PBEsol on HSE06 geometries run on zinc blende gallium phosphide [F-43m, no. 216], hafnium on the gallium site, net charge -1, S = 1 spin state, roughly trigonal (C_3v) finished: integrated spin density summed over all Ga sites = 0.58 electrons, integrated spin density summed over all Hf sites = 0.72 electrons, integrated spin density summed over all P sites = 0.71 electrons